First-principles data

With DFT-LDA, we obtain for Al3P2As (space group P3m1) (under uniaxial strain of +1.5% in the [0001] direction, other dimensions fixed) an energy difference ΔE with respect to the unstrained lattice of 2.372 meV atom⁻¹ and a uniaxial stress (tension positive) of 2.422 GPa.
With GGA-PBE, we obtain for Ge3Si3N8 (space group Pm) (-1.6% biaxial strain in the (001) plane) an energy difference ΔE with respect to the unstrained lattice of 7.500 meV atom⁻¹ and an average in-plane stress (σxx + σyy)/2 (tensile > 0) of -6.409 GPa.
Calculations on PdNi (space group P-6m2) (+2.25% equibiaxial strain in (10-10)) with MEAM (force field) yield an energy difference ΔE with respect to the unstrained lattice of 11.20 meV atom⁻¹ and an average in-plane stress (σxx + σyy)/2 (tensile > 0) of 5.797 GPa.
Calculations on MgHgSe2 (space group R3m) (-0.8% equibiaxial strain in (0001)) with GGA-PBE yield an energy difference ΔE with respect to the unstrained lattice of 0.911 meV atom⁻¹ and an average in-plane stress (σxx + σyy)/2 (tensile > 0) of -0.632 GPa.
Calculations on Ba2FeVO6 (space group Pmm2) (-2.4% uniaxial strain along [100], other dimensions held) with MACE-MPA-0 (machine-learned potential) yield an energy difference ΔE with respect to the unstrained lattice of 5.807 meV atom⁻¹ and a uniaxial stress (tension positive) of -5.926 GPa.
With optB88-vdW, we obtain for t-selenium (+0.8% equibiaxial strain in (0001)) an energy difference ΔE with respect to the unstrained lattice of 0.169 meV atom⁻¹ and an average in-plane stress (σxx + σyy)/2 (tensile > 0) of 0.205 GPa.
With CHGNet 0.3.0 (machine-learned potential), we obtain for Si4GeC3 (space group P-43m) (+3% biaxial strain in the (001) plane) an energy difference ΔE with respect to the unstrained lattice of 11.21 meV atom⁻¹ and an average in-plane stress (σxx + σyy)/2 (tensile > 0) of 4.995 GPa.
Calculations on silver chromite (AgCrO2) (space group C2/m) (+0.75% equibiaxial strain in (010)) with SevenNet-l3i5 (machine-learned potential) (remark: doubtful) yield an energy difference ΔE with respect to the unstrained lattice of 1.134 meV atom⁻¹ and an average in-plane stress (σxx + σyy)/2 (tensile > 0) of 1.917 GPa.
With rigid-ion Morse (force field), we obtain for BST50 (BaSrTi2O6) (space group P4/mmm) (under biaxial strain of +2.4% in the (100) plane, other dimensions fixed) an energy difference ΔE with respect to the unstrained lattice of 15.04 meV atom⁻¹ and an average in-plane stress (σxx + σyy)/2 (tensile > 0) of 7.550 GPa.
With GGA-PBEsol, we obtain for LiInHf2O6 (space group R3) (uniaxially strained by -1% along [0001]) an energy difference ΔE with respect to the unstrained lattice of 0.686 meV atom⁻¹ and a uniaxial stress (tension positive) of -1.525 GPa.
Calculations on a sheet of Ga4Te2SeS (+2% uniaxial strain along a shortest lattice vector) with PET-OMat-S (machine-learned potential) yield an energy difference ΔE with respect to the unstrained lattice of 2.455 meV atom⁻¹ and a σ2D (uniaxial, tensile positive) of 1.157 N/m.
With GGA-PBEsol, we obtain for Zn4S3Te (space group Cm) (-1% equibiaxial strain in (001)) an energy difference ΔE with respect to the unstrained lattice of 1.668 meV atom⁻¹ and an average in-plane stress (σxx + σyy)/2 (tensile > 0) of -1.140 GPa.